| compound | symmetry | case | method | remark | result |
|---|---|---|---|---|---|
| nickel monoaluminide | Pm-3m | suspended (110)-oriented film, 3.04 nm in thickness,, 15 layers of atoms, upper face decorated with ordered fluorine adatoms (8.6 nm⁻²), J ∥ [1-10], T = 300 K | RPBE on rescaled r²SCAN geometries | not checked against measurements | ballistic conductance normalised to width 33.0 G₀/nm; ballistic conductance per unit cross-sectional area 0.827 ×10¹⁵ S/m²; ballistic conductance per unit area relative to bulk 0.830; electrical conductivity normalized to the bulk value for the same constant relaxation time 0.703; ballistic conductance relative to the clean film along the same crystal direction 0.935 |
| metallic silver | Fm-3m | suspended (111)-oriented film, 1.19 nm in thickness,, number of atomic layers: 5, T: 300 K, transport axis: [10-1] | PBEsol + non-self-consistent spin-orbit coupling on rescaled r²SCAN geometries | not checked against measurements | G_ball/W (ΔEF = -0.2 eV) 14.0 G₀/nm; G_ball/W (ΔEF = -0.1 eV) 14.0 G₀/nm; G_ball/W (ΔEF = +0.1 eV) 14.2 G₀/nm; G_ball/W (ΔEF = +0.2 eV) 14.4 G₀/nm |